Task: estimate the GGA-PBEsol result for ordered PtGe0.5Si0.5 (Pmc2_1, No. 26) (-1% (001) biaxial strain) (remark: doubtful: the k-mesh, or the interpolation on it, may be too coarse).
Answer: electronic DOS in a window of about ±0.2 eV centered on the Fermi energy 0.242 states/eV per atom

Q: What does LDA give for Ba3ZnP2Te (P4/mmm)?
A: The volume is 34 Å³ per atom.

Q: What does PET-OMat-S (machine-learned potential) give for SnTiBa2O6 (P4/mmm, No. 123) (+3% (001) biaxial strain)?
A: The energy difference ΔE with respect to the unstrained lattice is 20.11 meV per atom and the average in-plane normal stress (+ tensile, − compressive) is 7.288 GPa.

Task: estimate the PET-MAD-S 1.6+D3(BJ) (machine-learned potential) result for ordered Sc0.5Al0.5N (I-42d, No. 122).
Answer: volume 12 Å³ per atom